Computed values

Rb2KH3 in Immm by r2SCAN+rVV10 => avg. on-site spring constant k of Rb 27 N/m, avg. on-site spring constant k of K 25 N/m, avg. on-site spring constant k of H 21 N/m
Hf7TiO16 in P1, holes by HSE06 with spin–orbit coupling => maximum PF/τ at room temperature 12 ×10¹⁰ W/(m K² s), maximum PF/τ at 600 K 24 ×10¹⁰ W/(m K² s), maximum PF/τ at 900 K 27 ×10¹⁰ W/(m K² s)
Ni4Ir in I4/m by DFT (r2SCAN) => rms atomic displacement of nickel per Cartesian direction at 298 K 0.066 angstrom, rms atomic displacement of iridium per Cartesian direction at 298 K 0.058 angstrom
Bi4Ti3O12 (BIT) in Cc by DFT (r2SCAN) => energy above the ground-state hull 0.0 meV/atom, E_coh 5.30 eV/atom, mass density 7.96 g cm⁻³, DFT+SOC formation energy -2.185 eV/atom [measured: Bi4Ti3O12 (phase not stated): density = 8.04 g/cm³]